crystal & case & functional & remark & result \\
\hline
clean (2×1)-reconstructed Si0.5Ge0.5(001) under −2.0% epitaxial strain, matched to Si & reaction SiH4(g) → SiH3* + H* (dissociative adsorption) at the two atoms of one dimer (bare Si and bare Si), 2.36 nm² supercell & transition-state theory on rev-vdW-DF2//r2SCAN+rVV10 & r2SCAN+rVV10 missed its lab check on barriers; one random arrangement of the alloy & log₁₀ of the rate of crossing the barrier from the gas, per free site, in s⁻¹, at p = 1 Torr and T = 400 °C 1.9; log₁₀ of the rate of crossing the barrier from the gas, per free site, in s⁻¹, at p = 1 Torr and T = 600 °C 2.2; log₁₀ of the rate of crossing the barrier from the gas, per free site, in s⁻¹, at p = 1 Torr and T = 800 °C 2.4; log₁₀ of the rate of crossing the barrier from the gas, per free site, in s⁻¹, at p = 1 Torr and T = 1000 °C 2.6; log10 k (s⁻¹) for barrier crossing from the adsorbed state, 400 °C 8.8; log10 k (s⁻¹) for barrier crossing from the adsorbed state, 600 °C 9.6 \\
α-cristobalite SiO2(101) with 4.9 NH2 per nm² & reaction N-H* + Si2Cl6 → N-Si(SiCl3)Cl2* + HCl (first ligand exchange; SiCl3 = trichlorosilyl), 1.63 nm² cell & transition-state theory on ωB97M-V//r2SCAN+rVV10 & r2SCAN+rVV10 missed its lab check on barriers; a higher saddle may lie on the way; the products lie above the transition state; the surface is metastable, as it has a lower form & log₁₀ of the rate of crossing the barrier from the gas, per free site, in s⁻¹, at p = 1 Torr and T = 200 °C 3.7; log₁₀ of the rate of crossing the barrier from the gas, per free site, in s⁻¹, at p = 1 Torr and T = 300 °C 2.8; log₁₀ of the rate of crossing the barrier from the gas, per free site, in s⁻¹, at p = 1 Torr and T = 400 °C 2.2; log10 k (s⁻¹) for barrier crossing from the adsorbed state, 100 °C 7.2; log10 k (s⁻¹) for barrier crossing from the adsorbed state, 200 °C 8.4; log10 k (s⁻¹) for barrier crossing from the adsorbed state, 300 °C 9.2 \\
Si(100)-(2×1), with one F on each dimer atom & etch step (*Si)2(*SiF)Si• + NF3(g) → (*Si)2(*SiF)SiF + NF2(g) (the dangling bond taking F from NF3), 1.18 nm² cell & transition-state theory on HSE06-D3(BJ)//r2SCAN+rVV10 & this method missed its lab check on barriers; semilocal DFT tends to lower or remove radicals' barriers & base-10 logarithm of the reaction rate in s⁻¹ per unoccupied site, starting from the gaseous reactant at 1 Torr and 25 °C -0.6; base-10 logarithm of the reaction rate in s⁻¹ per unoccupied site, starting from the gaseous reactant at 1 Torr and 250 °C 1.0; base-10 logarithm of the reaction rate in s⁻¹ per unoccupied site, starting from the gaseous reactant at 1 Torr and 600 °C 2.0; log₁₀ of the surface reaction rate constant k (s⁻¹) from the adsorbed state at 25 °C 8.4 \\